First-principles data

Formula	Theory	Remark	0 K thermochemical threshold energy [eV]
dipolar dissociation (DD) channel e⁻ + PH2 → H⁻ + [PH]⁺ + e⁻ (gas phase)	r2SCAN-D4//ωB97X-D3(BJ)	not checked against measurements	12.96
F⁻ production by DEA to gas-phase WF2Cl2 with WFCl2 as the neutral fragment	B2GP-PLYP-D3(BJ)//ωB97X-D3(BJ)	not checked against measurements	1.68
PF3⁻ + W(PF3) fragmentation channel in DEA to gaseous W(PF3)2	ωB97M-V//ωB97X-D3(BJ)	not checked against measurements; a ground state's spin is unsure	2.03
gas-phase dissociative ionization e⁻ + ZnMe2(PH3) → ZnMe2 + PH3⁺ + 2 e⁻	CCSD(T)//ωB97X-D3(BJ)	not checked against measurements	9.88